## Rb2AgPbF6 in I4/m, #87
DFT-r2SCAN results
volume: 18.6 Å^3/atom

## MgZr3Al in Cmcm, #63
DFT-r2SCAN results
ΔEf: -0.17 eV per atom

## Ni20Zn3B6 in Fm-3m, #225
DFT-r2SCAN results
ΔEf: -0.27 eV per atom

## La6Ru2Ga in C2/m, #12
DFT-r2SCAN results
number of electrons in occupied 5d states per La atom: 2.3
centroid of the occupied La 5d PDOS (EF = 0): -1.63 eV
number of electrons in occupied 4f states per La atom: 0.2
centroid of the occupied La 4f PDOS (EF = 0): -1.44 eV
number of electrons in occupied 4d states per Ru atom: 7.3
centroid of the occupied Ru 4d PDOS (EF = 0): -2.13 eV

## MgAg8Sn2 in Immm, #71
DFT-r2SCAN results
⟨V_Bader⟩(Mg): 6.1 Å3
⟨V_Bader⟩(Ag): 20.0 Å3
⟨V_Bader⟩(Sn): 23.4 Å3

## FeCo4Ni4 in I4/mmm, #139
DFT-r2SCAN results
ρ × λ (worst axis): 8.11 ×10⁻¹⁶ Ω m²
spin polarisation of the current: 72 %

## YHf2Ru3 in P4/mmm
DFT-r2SCAN results
volume-normalized absorption cross section of a small nanosphere in water (400–700 nm): 13 μm²/μm³
volume-normalized absorption cross section of a small nanosphere in water (700–1350 nm): 5.6 μm²/μm³

## SrAu4Al8Si in I4/mmm, #139
DFT-r2SCAN results
Im ε_inter at ħω = 3 eV: 16
Im ε_inter at ħω = 5 eV: 6.6

## CeHICl in P-3m1, #164
r2SCAN+rVV10 results
size of the I NMR quadrupolar coupling CQ: 108 MHz
I NQR frequency ν_NQR (highest line): 32.3 MHz
Vzz at the Cl nucleus: -0.27 ×10²¹ V/m²
η of the EFG at Cl: 0.00
size of the Cl NMR quadrupolar coupling CQ: 0.534 MHz
Cl NQR frequency ν_NQR (highest line): 0.267 MHz

## CaNb2S4 in Pbcm
DFT-r2SCAN results
energy offset between the first and second valence bands: 0.51 eV

## MgNiIrIn in F-43m, #216
DFT-r2SCAN results
volume: 15.3 Å^3/atom

## Co2P3O10 in C2/c
r2SCAN+U results
⟨V_Bader⟩(Co): 9.8 Å3
⟨V_Bader⟩(P): 2.9 Å3
⟨V_Bader⟩(O): 16.2 Å3

## HfTiPd in P4/mmm, #123
DFT-r2SCAN results
ρ × λ (worst axis): 18.9 ×10⁻¹⁶ Ω m²

## ordered Zr1.5Ti0.5Sn in Ibam, #72
DFT-r2SCAN results
ΔEf: -0.53 eV per atom

## Nb6VSn in Pm-3
DFT-r2SCAN results
orbital-resolved DOS at EF for Nb 4d (eV⁻¹ per Nb atom): 0.68
orbital-resolved DOS at EF for V 3d (eV⁻¹ per V atom): 0.62
orbital-resolved DOS at EF for Sn 5s (eV⁻¹ per Sn atom): 0.013
orbital-resolved DOS at EF for Sn 5p (eV⁻¹ per Sn atom): 0.069

## Fr2Au2Tl in C2/c, #15
DFT-r2SCAN results
N(EF) with SOC: 0.30 per eV per atom

## Cs3NdAs2O6 in P-3m1, #164
DFT-r2SCAN results
ΔEf: -2.13 eV per atom

## LaPd2Sb in R-3m, #166
DFT-r2SCAN results
ρ × λ (worst axis): 29.8 ×10⁻¹⁶ Ω m²

## AlTaVO6 in P42nm, #102
r2SCAN+U results
splitting between the top valence band and the next same-spin band: 0.48 eV

## Ta4Mn3Co in Pmmm, #47
DFT-r2SCAN results
number of electrons in occupied 5d states per Ta atom: 4.0
centroid of the occupied Ta 5d PDOS (EF = 0): -2.86 eV
number of electrons in occupied 3d states per Mn atom: 6.0
centroid of the occupied Mn 3d PDOS (EF = 0): -1.96 eV
number of electrons in occupied 3d states per Co atom: 7.7
centroid of the occupied Co 3d PDOS (EF = 0): -2.87 eV

## BaSrCuGe3 in Fmmm
DFT-r2SCAN results
DOS(EF): 0.18 per eV per atom

## La2Pd4AuSn3 in P-4m2, #115
DFT-r2SCAN results
DOS(EF): 0.60 per eV per atom

## Li2Co3MnO8 in C2/m, #12
DFT-HSE06 results
largest absolute integrated magnetization in any Mn atomic sphere: 2.66 Bohr magnetons
largest absolute integrated magnetization in any Co atomic sphere: 1.05 Bohr magnetons

## Na4IrSbO6 in C2, #5
r2SCAN+SOC results
hole-band spin splitting: 190 meV
conduction-band spin splitting: 0.00 meV